First-principles data

crystal & symmetry & system & method & E_form [eV] \\
\hline
BaSnF6 & R-3, rhombohedral & neutral vacant Sn site, Sn-rich conditions & r²SCAN & 16.3 \\